Simulation summary

In₂S₃ in Ia3̄, no. 206 | HSE | theoretical bandgap 1.61 eV; vs measured: In2S3 (β, I41/amd): band gap = 2.0 eV
CaAl₂As₂ in P6₃/mmc, no. 194 | DD-r²SCANH with spin-orbit coupling | theoretical bandgap 0.96 eV
KCu₇Mn₄Ge₄Se₁₆ in P1, no. 1 | HSE | theoretical bandgap 1.33 eV
AlSbSiO₆ in P4₂nm, no. 102 | DD-r²SCANH with spin-orbit coupling | theoretical bandgap 6.21 eV